## Ca3Y2NpN6 (C2/m)
r2SCAN results
me* at 3° from the ab-plane normal: 5.6 m_e
me*[010]: 5.9 m_e
me* at 3° from a: 9.0 m_e

## monoclinic Bi2TbLi3S6 (C2/m, #12)
r2SCAN results
me* at 3° from a: 0.35 m_e
me*[010]: 0.39 m_e
me* at 3° from the ab-plane normal: 4.7 m_e

## monoclinic VAg3S4 (C2/c, #15)
r2SCAN results
a-axis electron effective mass: 0.66 m_e
me*[010]: 0.82 m_e
conduction-band effective mass normal to the (001) plane: 10 m_e

## orthorhombic Tl5SbS4Cl2 (Amm2, #38)
r2SCAN+rVV10 results
a-axis electron effective mass: 0.19 m_e
me*[010]: 0.45 m_e
electron effective mass me* along the c direction: 0.91 m_e

## monoclinic TaAsO4 (C2/m, #12)
r2SCAN+rVV10 results
me*[010]: 2.0 m_e
electron m* at 6° relative to [101]: 2.1 m_e
electron m* at 15° relative to [10−1]: 4.3 m_e

## phoenicochroite (basic lead chromate)
r2SCAN results
me*[010]: 1.4 m_e
me* (9° from a*): 2.1 m_e
me* at 9° from c: 3.9 m_e

## trigonal UGd2Li6N6 (P-31m, #162)
r2SCAN results
in-plane electron effective mass m*ab: 3.4 m_e
electron effective mass me* along the c direction: 3.3 m_e

## hexagonal AuK3Rb2P2 (P63/mmc, #194)
r2SCAN+rVV10 results
in-plane electron effective mass m*ab: 0.38 m_e
electron effective mass me* along the c direction: 0.26 m_e

## monoclinic IrZnSrO5 (C2/c, #15)
r2SCAN results
me* at 2° from c: 0.78 m_e
me* (2° from a*): 4.9 m_e
me*[010]: 5.2 m_e

## LiBSe2 (I-42d)
r2SCAN results
in-plane electron effective mass m*ab: 0.50 m_e
electron effective mass me* along the c direction: 0.31 m_e

## monoclinic UBa2Na3S6 (C2/m, #12)
r2SCAN+rVV10 results
me*[010]: 6.2 m_e
a-axis electron effective mass: 10 m_e

## SrCa2VF8 (P2/m)
r2SCAN+U results
me* at 4° from c: 0.57 m_e
me*[010]: 0.58 m_e
me* (4° from a*): 0.65 m_e